| Formula | Case | Functional | d(Ta–O) of the new bond in the product [Å] | d(H–O) of the new bond in the product [Å] |
|---|---|---|---|---|
| α-cristobalite SiO2(101) surface with 4.9 single silanol groups/nm² | reaction O-TaCl3(OH)* + H2O → O-TaCl2(OH)2* + HCl (co-reactant's ligand exchange; following O-H* + TaCl5 → O-TaCl4* + HCl and then O-TaCl4* + H2O → O-TaCl3(OH)* + HCl; the grafted Ta is bonded to one O and one OH of the surface), slab area 1.63 nm² per cell | r²SCAN+rVV10 | 1.97 | 0.97 |